Simulation summary

According to r2SCAN+rVV10 with PBEsol's Born charges and ε∞, perovskite CaTiO3 with 4 La for Ca and 4 Sc for Ti in 8 formula units (one quasi-random cell, stress-free, space group P1, pseudocubic axes a ≤ b ≤ c, single domain at 0 K and fixed strain) (remark: this method missed its lab check; the perovskite cell's tilts and polarity may come from its cation order; seems to include a switch that may be irreversible; the cell is polar, so this may be a frozen ferroelectric's response; r2SCAN+rVV10 overestimates undoped CaTiO3's permittivity) has a secant permittivity along c between ±1 MV/cm of 84.4, a field-induced polarisation along c at 1 MV/cm, stiffer sense of 5.39 μC cm⁻², a charged energy density at 1 MV/cm along c, in the less polarisable sense of 2.26 J/cm³, a ΔP_c at 1 MV/cm (E ∥ c, softer sense) of 9.37 μC cm⁻² and a capacitive energy density at a c-axis field of 1 MV/cm (dielectrically softer polarity) of 2.35 J/cm³. According to r2SCAN+rVV10, a neutral Ga atom on Si's site in clean arsenic-terminated silicon (001) surface, 2×1 (lateral cell area of 2.36 nm²) (remark: this method missed its lab check) has a segregation energy from layer 9 to layer 2, negative if favorable of -0.46 eV, a segregation energy from the ninth to the third atomic layer (between the dimer rows), negative if favourable of -0.24 eV, an E(layer 4, between dimer rows) − E(layer 9) of -0.12 eV, a segregation energy from layer 9 to layer 4 (beneath a dimer row), negative if favorable of 0.14 eV and a ΔE(9→6), negative when favorable of -0.01 eV. At the DD-r2SCAN level, W on Hf's site next to interstitial H in monoclinic HfO2 (P21/c) (net spin 1 μB at charge +2 and 2 μB at charge +1, in a metastable form at charge +1) (remark: the pair isn't bound at some charges; the host also self-traps holes; such barriers missed their lab check, and real ones can be far lower) shows an activation barrier for capture of a hole at charge +1, Marcus model of 1.60 eV. At the transition-state theory on HSE06-D3(BJ)//r2SCAN+rVV10 level, the reaction O-H* + InEt3 → O-InEt2* + C2H6 (first ligand exchange) on amorphous InGaZnO4 with 6.9 OH per nm² (1.16 nm² cell) (remark: r2SCAN+rVV10 missed its lab check on barriers; one patch of a glass that a learned potential made) shows a log10 k for the surface reaction of the adsorbed reactant (k in s⁻¹, 100 °C) of 7.5, a log10 k for the surface reaction of the adsorbed reactant (k in s⁻¹, 200 °C) of 8.6, a log10 k for the surface reaction of the adsorbed reactant (k in s⁻¹, 300 °C) of 9.3 and a log10 k for the surface reaction of the adsorbed reactant (k in s⁻¹, 400 °C) of 9.7. According to optB88-vdW//rev-vdW-DF2, Al(CH3)2 on the Al/Rh-terminated (110) surface of RhAl at an initial F coverage of 11.9 atoms nm⁻² (lateral cell area: 1.01 nm²) (remark: the same calculation in rev-vdW-DF2 missed its lab check on clean surfaces; the surface itself rearranges; the layer rearranges into a lower form than its reference; an adsorbed state may be short-lived; the layer has a lower arrangement that the search missed; may include a further rebuilding of the surface; it binds differently on the clean surface) has a change in E_ads with respect to the pristine surface (positive = less strongly bound) of -1.50 eV. At the r²SCAN level, an O atom (bonded to 3 In and 1 Ga; 2.55 Å from the defect) at interstitial H (charge +1; as a hydroxyl; nearest metals In at 2.5 Å, In at 2.5 Å, In at 2.8 Å, In at 3.0 Å and In at 3.1 Å) in amorphous In-Ga mixed oxide with a molar In-to-Ga ratio of 2:1 (remark: such values missed their lab check; a learned potential made the glass) shows a ¹⁷O quadrupolar coupling constant C_Q of 3.26 MHz and an EFG tensor asymmetry of 0.22. According to rev-vdW-DF2//r2SCAN+rVV10, WF6 adsorbed on α-cristobalite SiO2(101) with 4.9 Si-H per nm² (coverage 0.61 per nm², intact) (remark: not checked against measurements) has an E_ad (negative values indicate attraction to the surface) of -0.20 eV. According to rev-vdW-DF2, HI on Cl-precovered Rh(111) (7.0 Cl/nm²) (lateral cell area: 1.01 nm²) (remark: an adsorbed state may be short-lived) has a net Bader charge of the adsorbate of 0.26 e, a ΔWF on adsorption of -0.22 eV and a highest unscaled harmonic adsorbate frequency ω_max of 1799 1/cm. According to r2SCAN with half a core hole, an O atom (neighbours Ga at 1.82 Å (which has 4 O), Ga at 1.87 Å (5 O), Ga at 2.03 Å (5 O); 2.81 Å from the defect) at an O vacancy (charge 0; the missing O was bonded to 1 In and 2 Ga; nearest metals Ga at 1.8 Å, In at 1.8 Å, Ga at 2.6 Å, Ga at 3.3 Å and Ga at 3.3 Å) in non-crystalline In–Ga–Zn oxide with [In]:[Ga]:[Zn] = 1:4:1 (1 eV broadening applied, energy calibrant: measured ZnO peak) (remark: such values missed their lab check; a learned potential made the glass) has an oxygen K-edge XAS onset (0.25 Mb cross-section threshold) of 532.68 eV, an absorption-weighted mean photon energy ⟨E⟩ at the O K edge from 528 to 548 eV of 539.28 eV, an O K-edge XAS peak position (1st of 4 peaks) of 535.4 eV, an O K-edge NEXAFS peak energy (2nd peak out of 4) of 538.2 eV, an E_peak (O K-edge absorption, peak 3 of 4) of 541.1 eV and an O K-edge XANES peak energy (peak 4 of 4) of 545.5 eV. At the r²SCAN level, hydrogen interstitial (H_i) in a-In-Al-Zn-O with In:Al:Zn = 3:1:2 (Zn–H–Zn bridge in charge state -1, bonds of 1.67 and 1.67 Å, min. H···O separation 2.49 Å) (remark: a learned potential made the glass; this method's wavenumbers just missed their lab check) shows a highest harmonic vibrational frequency of H of 1387 1/cm and a q_Bader(H) of -0.41 e. According to r2SCAN+rVV10, one Si atom on free-standing monolayer h-BN with a 21.8° tilt boundary of pentagons and heptagons, with B-B bonds (the relaxed defect's two sides differ, and one is called the upper, at the transition state for passing through) (remark: bonds of the sheet break open) has a height above the sheet's mid-plane of -0.08 Å, a Bader charge q on the Si atom of 1.95 e, a m_Si within the PAW augmentation sphere of 0.00 μ_B, a smallest separation between the guest silicon and any nitrogen atom of the host sheet of 1.71 Å, a smallest separation between the guest silicon and any boron atom of the host sheet of 1.89 Å and a maximum atomic displacement in the sheet of 1.53 Å. According to PBEsol on HSE06 geometries, an Al–Ca defect pair (AlY–CaY) in cubic Y2O3 (Ia-3) (charge 0, spin 1/2, on the Y site with 6 O at a mean 2.28 Å and the Y site with 6 O at a mean 2.28 Å, about C1 symmetry, nucleus: O with 1 Al at 1.88 Å and 3 Y at 2.40 to 2.59 Å, 2.72 Å from the atom with the most spin) (remark: a lower, rearranged state exists) has an a_iso(¹⁷O) of -9.02 MHz, a ¹⁷O dipolar hyperfine coupling T (A∥ = a_iso + 2T) of -23.9 MHz, a C_Q(¹⁷O) of -2.00 MHz and a net spin within the atom's Voronoi cell of 0.159 electrons.